Simulation summary

## Si(100)-(2×1), with one H on each dimer atom versus amorphous SiO2 with 4.1 OH per nm², initial uptake of MoCl5 after the inhibitor (dimethylamino)trimethylsilane (100 Pa; a layer with a one-molecule gap in each cell wherever it stays), precursor at 10 Pa
transition-state theory on r2SCAN+rVV10 (no better than guessing on published processes) results
remark: this method missed its lab check on sticking probabilities; first steps on ideal surfaces, not a film's selectivity; one patch of a glass that a learned potential made; the slab has a lower form; this approach missed its lab check on selectivity
log10 of the uptake rate on H-terminated Si normalized to that on SiO2 at 250 °C: 1.4